Computed values

Formula; Case; Method; Remark; Lower bound on log10 of the ratio of uptake rates, Ru(0001) to SiOCH, at 150 °C; log10(uptake rate on Ru(0001) / uptake rate on SiOCH) at 150 °C, upper limit
bare Ru(0001) versus methylated amorphous SiO2 (a model of SiOCH), with 2.8 Si-CH3 and 1.4 OH per nm²; "initial uptake of bis(ethylcyclopentadienyl)ruthenium after the inhibitor diethyl disulfide (100 Pa; a layer with a one-molecule gap in each cell wherever it stays), precursor at 10 Pa"; transition-state theory on r2SCAN+rVV10 (no better than guessing on published processes); "this method missed its lab check on sticking probabilities; first steps on ideal surfaces, not a film's selectivity; one patch of a glass that a learned potential made; the limits are for a further step that takes 1 s or no time; the slab may have a lower form; this approach missed its lab check on selectivity; uptake on Ru(0001) is rough; uptake on SiOCH may be too high"; 18.8; 22.8